First-principles data

Formula, Symmetry, Theory, Remark, Formation energy referenced to the R3m phases of Ga4AlN2P3 and Ga4AlN2As3 [meV atom⁻¹]
Ga4AlN2AsP2, No. 6, vdW-DF-C09, doubtful: it includes the strain energy of another functional's geometry, 4.539